[r²SCAN] Ba2AuGa3Sn4 (P-4m2): width of the energy range where the principal components of Re ε differ in sign = 0.20 eV, average imaginary part of the interband relative permittivity (800–2500 nm) = 27
[r²SCAN] rhombohedral ZrNb3C4 (R-3m): Drude plasma energy ħΩ_p = 5.49 eV, vF,rms = 6.33 ×10⁵ m/s, ρ0 × λ = 10.9 ×10⁻¹⁶ Ω m², min. plasma freq. = 5.27 eV, plasma frequency along the direction where it is highest = 5.60 eV, product of bulk resistivity and mean free path (ρ0λ) along the optimal axis = 10.5 ×10⁻¹⁶ Ω m²
[r²SCAN] La3Tl (Pm-3m): C11 = 60.3 GPa, C12 = 24.6 GPa, C44 = 25.4 GPa
[r2SCAN+U] cubic LaTiO3 (Pm-3m): EFG Vzz (La) = 0.00 ×10²¹ V/m², EFG Vzz (Ti) = 0.00 ×10²¹ V/m², EFG Vzz (O) = -1.69 ×10²¹ V/m², electric field gradient asymmetry η at the oxygen nucleus = 0.00, magnitude of CQ(O) = 1.05 MHz, highest NQR transition frequency for O = 0.315 MHz
[r²SCAN] cubic CuSbTe (P2_13): EFG Vzz (Cu) = -0.53 ×10²¹ V/m², electric field gradient asymmetry η at the copper nucleus = 0.00, magnitude of CQ(Cu) = 2.82 MHz, highest NQR transition frequency for Cu = 1.41 MHz, EFG Vzz (Sb) = 19.6 ×10²¹ V/m², electric field gradient asymmetry η at the antimony nucleus = 0.00
[r2SCAN+U] GaV2O5 (C2/c): minimum gallium–oxygen bond distance d_min = 1.80 Å, minimum vanadium–oxygen bond distance d_min = 1.85 Å
[r2SCAN+U] Sc2CrF8 (C2/m) (remark: elastically unstable): C44 = -7.2 GPa, C55 = 68.0 GPa, C66 = 20.4 GPa, C15 = -44.9 GPa, C25 = 13.2 GPa, C35 = -1.0 GPa
[r²SCAN] rhombohedral Sr2Pd6AlP (R-3m): worst-axis ρ0λ = 478 ×10⁻¹⁶ Ω m²
[r2SCAN+rVV10] tetragonal CsBr2 (I4/mmm): average Bader charge of Cs = 0.85 e, average Bader charge of Br = -0.42 e
[r²SCAN] cubic La4Pd12Au (Im-3m): DOS at EF with SOC = 0.25 per eV per atom
[r²SCAN] tetragonal Ce2TcNi3Si4 (P-4m2): worst-axis ρ0λ = 51.1 ×10⁻¹⁶ Ω m², current spin polarization = -25 %
[r²SCAN] monoclinic Fr4AmO5 (C2): number of electrons in occupied 6d states per Am atom = 1.7, mean energy of the filled americium 6d states measured from the valence band edge = -3.12 eV, number of electrons in occupied 5f states per Am atom = 5.8, mean energy of the filled americium 5f states measured from the valence band edge = -1.89 eV, number of electrons in occupied 2p states per O atom = 4.8, mean energy of the filled oxygen 2p states measured from the valence band edge = -2.12 eV